Computed values

At the DFT-LDA level, Li2HfN2 in P-3m1, trigonal shows a ⟨ε∞⟩ of 7.143, a long-wavelength index of refraction (isotropic average) of 2.673 and a linear birefringence (e-ray index minus o-ray index) of -0.553.
At the DFT-LDA level, Ta4GeC3 in P-43m, cubic (+1.5% uniaxial strain along [001]) shows an average volume per atom of 16 Å³ per atom.
According to DFT (PBE), a 2D form of TiSnSe4 (-1.6% biaxial strain in its plane) (remark: doubtful) has a DOS within ~0.2 eV of EF of 0.215 states/eV per atom.
According to DFT (PBEsol), ZnBi2TiO6 in R3 has a ΔHf of -1.9 eV atom⁻¹.
According to DFT (PBEsol), Na2Be3S4 in P-6m2, hexagonal (+1.2% biaxial strain in the (0001) plane) has a low-frequency dielectric constant of 7.
According to DFT (r2SCAN), ordered Ta0.25Nb0.75As0.5P0.5 in Pmm2, orthorhombic (+2.4% uniaxial strain along [001]) has an average volume per atom of 17 Å³ per atom.
At the DFT-LDA level, ordered ZnGa0.5Al1.5O4 in Cm, monoclinic (-4.5% biaxial strain in the (010) plane) shows an effective mass of electrons of 0.33 m_e.
At the DFT (PBEsol) level, a 2D form of TaAsCl (remark: doubtful) shows an electron work function of 5.1 eV.
At the PET-OMAD-S (machine-learned potential) level, InGaSb2 in P3m1 (+1.5% uniaxial strain along [1-100]) shows an E_strained − E_unstrained of 1.224 meV per atom and a uniaxial stress (tension positive) of 0.832 GPa.
At the revTPSS level, Ag11CuSn4 in Pmm2, orthorhombic (+2.4% biaxial strain in the (001) plane, other dimensions held) shows a computed Eg of 0.0 eV.
At the revPBE level, Sr2ZrHfO6 in P4/mmm (at 4 GPa) (remark: doubtful) shows a harmonic average of the effective mass of holes over crystal directions of 1.244 m_e.
According to DFT-LDA, Ti3VSi8 in C222, orthorhombic has a DOS within ~0.4 eV of EF of 0.317 states/eV per atom.